gas-phase EI fragmentation pathway SnF₂Br + e⁻ → SnF₂ + Br⁺ + 2e⁻ by PBE0-D3(BJ)//ωB97X-D3(BJ) (remark: not checked against measurements) => thermochemical threshold energy at 0 K 12.94 eV
the gas-phase dissociative electron attachment e⁻ + V(vinyl)Cl3 → VCl3 + C2H3⁻ by B2GP-PLYP-D3(BJ)//ωB97X-D3(BJ) (remark: not checked against measurements) => thermochemical threshold energy at 0 K 1.76 eV
I⁻ formation from gaseous RuI₂(CO) by electron-induced ion-pair dissociation, leaving RuI(CO)⁺ by ωB97M-V//ωB97X-D3(BJ) (remark: not checked against measurements) => thermochemical threshold energy at 0 K 7.46 eV
the gas-phase ion-pair formation e⁻ + IrMeCl2 → IrCl2⁻ + CH3⁺ + e⁻ by CCSD(T)//ωB97X-D3(BJ) (remark: not checked against measurements) => thermochemical threshold energy at 0 K 9.10 eV
H⁻ formation from gaseous CHFCl by electron-induced ion-pair dissociation, leaving CFCl⁺ by ωB97M-V//ωB97X-D3(BJ) (remark: not checked against measurements) => thermochemical threshold energy at 0 K 12.52 eV
gas-phase ion-pair formation e⁻ + Ru(CO)(CNMe) → Ru(CO)⁺ + CNMe⁻ (as loosely held pieces) + e⁻, CNMe: methyl isocyanide by r²SCAN-D4//ωB97X-D3(BJ) (remark: not checked against measurements; a ground state's spin is unsure) => thermochemical threshold energy at 0 K 9.95 eV
gas-phase EI fragmentation pathway TaH₃ + e⁻ → TaH₂ + H⁺ + 2e⁻ by PBE0-D3(BJ)//ωB97X-D3(BJ) (remark: not checked against measurements; a ground state's spin is unsure) => thermochemical threshold energy at 0 K 16.70 eV
gas-phase dissociative ionization e⁻ + TeMe(SiH3) → TeMe + SiH3⁺ + 2 e⁻ by CCSD(T)//ωB97X-D3(BJ) (remark: not checked against measurements) => thermochemical threshold energy at 0 K 10.65 eV
gas-phase dissociative ionization e⁻ + Zn(dmae) → Zn⁺ + dmae + 2 e⁻, dmae: 2-dimethylaminoethoxo by r²SCAN-D4//ωB97X-D3(BJ) (remark: not checked against measurements) => thermochemical threshold energy at 0 K 11.01 eV
gas-phase dissociative electron attachment e⁻ + GeCl(NMe2)2 → GeCl(NMe2) + NMe2⁻ by B2GP-PLYP-D3(BJ)//ωB97X-D3(BJ) (remark: not checked against measurements) => thermochemical threshold energy at 0 K 0.49 eV
gas-phase electron-impact dissociative ionization Ag(allyl) + e⁻ → Ag⁺ + allyl + 2e⁻ by PBE0-D3(BJ)//ωB97X-D3(BJ) (remark: not checked against measurements) => thermochemical threshold energy at 0 K 8.77 eV
gas-phase DEA reaction Si(GeH₃)Cl₃ + e⁻ → Si(GeH₃)Cl₂ + Cl⁻ by PBE0-D3(BJ)//ωB97X-D3(BJ) (remark: not checked against measurements) => thermochemical threshold energy at 0 K 0.97 eV
gas-phase ion-pair formation e⁻ + AsCl2(OtBu) → AsCl(OtBu)⁺ + Cl⁻ + e⁻ by r²SCAN-D4//ωB97X-D3(BJ) (remark: not checked against measurements) => thermochemical threshold energy at 0 K 7.13 eV
the gas-phase dissociative electron attachment e⁻ + GaH2Br → GaH2⁻ + Br by PBE0-D3(BJ)//ωB97X-D3(BJ) (remark: not checked against measurements) => thermochemical threshold energy at 0 K 2.83 eV
formation of [SiF₂]⁻ together with rearranged [SiH₃O]⁺ by electron impact on SiF₂(OSiH₃)(g) by PBE0-D3(BJ)//ωB97X-D3(BJ) (remark: not checked against measurements) => thermochemical threshold energy at 0 K 9.47 eV
the gas-phase ion-pair formation e⁻ + AlF3(py) → AlF3⁻ + pyridine⁺ + e⁻, py: pyridine by r²SCAN-D4//ωB97X-D3(BJ) (remark: not checked against measurements) => thermochemical threshold energy at 0 K 9.64 eV
gas-phase dissociative electron attachment e⁻ + SnCl3(SMe) → SnCl2(SMe) + Cl⁻ by r²SCAN-D4//ωB97X-D3(BJ) (remark: not checked against measurements) => thermochemical threshold energy at 0 K -0.10 eV
I⁻ formation from gaseous HfOI₂ by electron-induced ion-pair dissociation, leaving HfOI⁺ by r²SCAN-D4//ωB97X-D3(BJ) (remark: not checked against measurements) => thermochemical threshold energy at 0 K 8.08 eV
the gas-phase dissociative ionization e⁻ + IrHCl → IrH⁺ + Cl + 2 e⁻ by r²SCAN-D4//ωB97X-D3(BJ) (remark: not checked against measurements) => thermochemical threshold energy at 0 K 12.31 eV
fragmentation of gaseous TiH₃(SH) into TiH₃ and SH⁻ upon electron capture by B2GP-PLYP-D3(BJ)//ωB97X-D3(BJ) (remark: not checked against measurements) => thermochemical threshold energy at 0 K 1.14 eV
gas-phase dissociative electron attachment e⁻ + Ga(NEt2)3 → Ga(NEt2)2 + NEt2⁻ by ωB97M-V//ωB97X-D3(BJ) (remark: not checked against measurements) => thermochemical threshold energy at 0 K 2.52 eV
gas-phase EI fragmentation pathway BHI₂ + e⁻ → BHI + I⁺ + 2e⁻ by r²SCAN-D4//ωB97X-D3(BJ) (remark: not checked against measurements) => thermochemical threshold energy at 0 K 13.81 eV
gas-phase DEA reaction HNiPr₂ + e⁻ → (CH₃)₂CHNHCH(CH₂)CH₃ + H⁻, parent molecule: diisopropylamine by CCSD(T)//ωB97X-D3(BJ) (remark: not checked against measurements) => thermochemical threshold energy at 0 K 3.59 eV
the gas-phase dissociative ionization e⁻ + CF3CF2CHF2 → C2F5⁺ + CHF2 + 2 e⁻, parent molecule: 1,1,1,2,2,3,3-heptafluoropropane by B2GP-PLYP-D3(BJ)//ωB97X-D3(BJ) (remark: this method's mean absolute error is over its lab check's limit) => thermochemical threshold energy at 0 K 13.06 eV